## MgFeSiO4 in Imma, no. 74, element: Fe
r2SCAN results
maximum isomer shift difference Δδ between ⁵⁷Fe sites: 0.00 mm/s
iron-57 quadrupolar splitting (QS): 2.55 mm/s

## α-NaFeO2 in R-3m, element: Fe
r2SCAN results
maximum isomer shift difference Δδ between ⁵⁷Fe sites: 0.00 mm/s
iron-57 quadrupolar splitting (QS): 0.34 mm/s